Calculated properties

| compound | space group | functional | maximum acousto-optic figure of merit M2 for longitudinal waves [10⁻¹⁵ s³/kg] | highest value of the Brillouin figure n⁷p²/(ρv) [10⁻⁹ m² s/kg] | pressure coefficient of the mean refractive index [10⁻³ per GPa] | maximum stress-optic coefficient [per TPa] |
|---|---|---|---|---|---|---|
| 2H-silicon carbide | P63mc | r2SCAN | 1.17 | 30.7 | -2.20 | 2.77 |